Calculated properties

When ScHf4Tc3O in P4/mmm, tetragonal is calculated with r2SCAN, the magnetization M is 0.00 Bohr magnetons per atom.
When K3BiTe3 in P2_13, cubic is calculated with r2SCAN+rVV10, the magnetization M is 0.00 Bohr magnetons per atom.
We ran r2SCAN+rVV10 on SnAs in Pnnm, orthorhombic and found that its magnetization M is 0.00 Bohr magnetons per atom.
We ran r2SCAN on SrBi3 in C2/m, monoclinic and found that its magnetization M is 0.00 Bohr magnetons per atom.
When Te2SO7 in Pmn2_1, orthorhombic is calculated with r2SCAN+D4, the magnetization M is 0.00 Bohr magnetons per atom.
When CuAl3Se in R-3m is calculated with r2SCAN, the magnetization M is 0.00 Bohr magnetons per atom.
When Si2O(BO3)2 in P321 is calculated with r2SCAN, the magnetization M is 0.00 Bohr magnetons per atom.
We ran r2SCAN on CaZn2Ge2 in I4/mmm, tetragonal and found that its magnetization M is 0.00 Bohr magnetons per atom.